DFT (PBEsol) gives Fe4Pt (I4/m) a formation energy of -0.05 eV/atom.
hybrid DFT (HSE06) predicts that Fr4K2I3Cl3 (P-3m1) has a formation energy of -1.82 eV/atom.